formula & system & functional & remark & result \\
\hline
a-Si3N4 slab terminated by NH2 (4.3 nm⁻²) and NH (4.3 nm⁻²) & RuO4 adsorbed on a full inhibitor layer of acetic acid (bound by AcOH + NH2* → C2H3O2* + NH3; 4.3 per nm²), A = 1.16 nm², P = 10 Pa & transition-state theory on optB88-vdW//r2SCAN+rVV10 & not checked against measurements; one patch of a glass that a learned potential made; the slab has a lower form; with estimated vibrations & log10 of the equilibrium fractional coverage of the molecular (non-dissociated) precursor state at 250 °C, ignoring its reactions -5.3 \\
bare W(110) & tetraisopropoxohafnium adsorbed on a full inhibitor layer of aniline (bound by aniline → C6H6N* + ½ H2; 2.0 per nm²), less one molecule per cell,, 1.48 nm² cell, gas at 10 Pa & transition-state theory on r2SCAN+rVV10 & not checked against measurements; with estimated vibrations & log10 of the equilibrium fractional coverage of the molecular (non-dissociated) precursor state at 250 °C, ignoring its reactions 0.0 \\
amorphous SiO2 surface bearing 4.1 OH groups per nm² & bis(cyclopentadienyl)ruthenium adsorbed on a full inhibitor layer of trimethoxy(propyl)silane (bound by Si(nPr)(OMe)3 + H* → SiC5H13O2* + CH4O; 2.8 per nm²), A = 1.45 nm², P = 10 Pa & transition-state theory on optB88-vdW//r2SCAN+rVV10 & not checked against measurements; one patch of a glass that a learned potential made; the slab has a lower form; with estimated vibrations & log10 of the equilibrium fractional coverage of the molecular (non-dissociated) precursor state at 250 °C, ignoring its reactions -6.5 \\
bare Ru(0001) & tricarbonyl(2,3-dimethylbutadiene)ruthenium adsorbed on a full inhibitor layer of butanal (bound by butanal → C4H7O* + ½ H2; 3.8 per nm²), 1.57 nm² cell, gas at 10 Pa & transition-state theory on r2SCAN+rVV10 & not checked against measurements; with estimated vibrations & log10 of the equilibrium fractional coverage of the molecular (non-dissociated) precursor state at 250 °C, ignoring its reactions -9.5 \\
amorphous HfO2 surface bearing 6.7 OH groups per nm² & tetrakis(dimethylamido)hafnium adsorbed on a full inhibitor layer of aniline (bound by aniline + OH* → C6H6N* + H2O; 4.2 per nm²), A = 1.19 nm², P = 10 Pa & transition-state theory on ωB97M-V//r2SCAN+rVV10 & not checked against measurements; one patch of a glass that a learned potential made; with estimated vibrations & log10 of the equilibrium fractional coverage of the molecular (non-dissociated) precursor state at 250 °C, ignoring its reactions -8.2 \\
bare TiN(100) & hexafluoroacetylacetone (enol) adsorbed, 1.16 nm² cell, gas at 10 Pa & transition-state theory on rev-vdW-DF2//r2SCAN+rVV10 & not checked against measurements & log10 of the equilibrium fractional coverage of the molecular (non-dissociated) precursor state at 250 °C, ignoring its reactions 0.0 \\
H-terminated Si(100)-(2×1), one H per surface dimer atom & HfCl4 adsorbed on a full inhibitor layer of butylphosphonic acid (bound by BuPO3H2 + H* → PC4H10O3* + H2; 5.1 per nm²), less one molecule per cell,, A = 1.18 nm², P = 10 Pa & transition-state theory on ωB97M-V//r2SCAN+rVV10 & not checked against measurements; with estimated vibrations & log10 of the equilibrium fractional coverage of the molecular (non-dissociated) precursor state at 250 °C, ignoring its reactions -0.6 \\
amorphous Ta2O5 with 4.7 OH per nm² & bis(dimethylamino)dimethylsilane adsorbed, 1.27 nm² cell, gas at 10 Pa & transition-state theory on r2SCAN+rVV10 & not checked against measurements; one patch of a glass that a learned potential made; the slab has a lower form & log10 of the equilibrium fractional coverage of the molecular (non-dissociated) precursor state at 250 °C, ignoring its reactions -3.0 \\
hydroxylated m-ZrO2(-111) with 4.5 bridging OH/nm² & butanethiol adsorbed, A = 1.33 nm², P = 10 Pa & transition-state theory on r2SCAN+rVV10 & not checked against measurements; includes a rearrangement of the surface & log10 of the equilibrium fractional coverage of the molecular (non-dissociated) precursor state at 250 °C, ignoring its reactions -3.2 \\
amorphous Al2O3 with 7.2 OH per nm² & MoO2Cl2 adsorbed on a full inhibitor layer of pyridine (bound by pyridine → pyridine*; 0.9 per nm²), 1.11 nm² cell, gas at 10 Pa & transition-state theory on HSE06-D3(BJ)//r2SCAN+rVV10 & not checked against measurements; one patch of a glass that a learned potential made; the slab has a lower form; with estimated vibrations & log10 of the equilibrium fractional coverage of the molecular (non-dissociated) precursor state at 400 °C, ignoring its reactions -0.3 \\
clean molybdenum (110) surface & tricarbonyl(trimethylenemethane)ruthenium adsorbed on a full inhibitor layer of butanethiol (bound by BuSH → C4H9S* + ½ H2; 5.9 per nm²), less one molecule per cell,, A = 1.54 nm², P = 10 Pa & transition-state theory on r2SCAN+rVV10 & not checked against measurements; with estimated vibrations & log10 of the equilibrium fractional coverage of the molecular (non-dissociated) precursor state at 250 °C, ignoring its reactions -11.2 \\
bare Cu(111) & H2O adsorbed on a full inhibitor layer of ethanethiol (bound by EtSH → C2H5S* + ½ H2; 6.1 per nm²), 1.48 nm² cell, gas at 10 Pa & transition-state theory on rev-vdW-DF2//r2SCAN+rVV10 & r2SCAN+rVV10 missed its lab check on layers' densities and losses & log10 of the equilibrium fractional coverage of the molecular (non-dissociated) precursor state at 250 °C, ignoring its reactions -8.5 \\
AlN(0001), with NH2 on three in four of the top Al atoms and NH3 on the rest, carrying the product of N-H* + Mo(NtBu)2(NMe2)2 → N-Mo(NtBu)2(NMe2)* + HNMe2 & H2 adsorbed, A = 1.00 nm², P = 10 Pa & transition-state theory on r2SCAN+rVV10 & not checked against measurements; the polar slab has an unscreened field; the precursor's own reaction is doubtful & log10 of the equilibrium fractional coverage of the molecular (non-dissociated) precursor state at 250 °C, ignoring its reactions -6.4 \\
amorphous WO3 with 4.1 OH/nm² (model of the native oxide on W) & bis(ethylcyclopentadienyl)ruthenium adsorbed on a full inhibitor layer of bis(dimethylamino)dimethylsilane (bound by SiMe2(NMe2)2 + 2 H* → SiC4H13N* + C2H7N; 2.0 per nm²), A = 1.46 nm², P = 10 Pa & transition-state theory on ωB97M-V//r2SCAN+rVV10 & not checked against measurements; one patch of a glass that a learned potential made; with estimated vibrations & log10 of the equilibrium fractional coverage of the molecular (non-dissociated) precursor state at 250 °C, ignoring its reactions -5.9 \\
amorphous TiO2 surface bearing 4.1 OH groups per nm² & tricarbonyl(trimethylenemethane)ruthenium adsorbed on a full inhibitor layer of butylphosphonic acid (bound by BuPO3H2 + OH* → PC4H10O3* + H2O; 3.4 per nm²), less one molecule per cell,, A = 1.46 nm², P = 10 Pa & transition-state theory on rev-vdW-DF2//r2SCAN+rVV10 & not checked against measurements; a better pose may have been missed; one patch of a glass that a learned potential made; the reference layer relaxed to a lower form; with estimated vibrations & log10 of the equilibrium fractional coverage of the molecular (non-dissociated) precursor state at 250 °C, ignoring its reactions -9.9 \\